At the r²SCAN level, Ca4AsNSe [I4mm] shows an electronic permittivity of 6.47, an ionic permittivity of 16.2, a refractive index of 2.54, a birefringence of 0.094, a reflectance below the gap of 0.190 and an electronic polarisability of 25.1 Å³ per formula unit.